Simulation summary

crystal & symmetry & functional & E_form [eV per atom] \\
\hline
silver mercury tin sulfide Ag₂HgSnS₄ & I-42m & HSE06 & -0.33 \\